Calculated properties

S$_{2}$SeZn$_{3}$ in Imm2, orthorhombic, (100) slab, 5.7-Å-thick slab / DFT-LDA / γ$_{surf}$ 0.64 J/m^2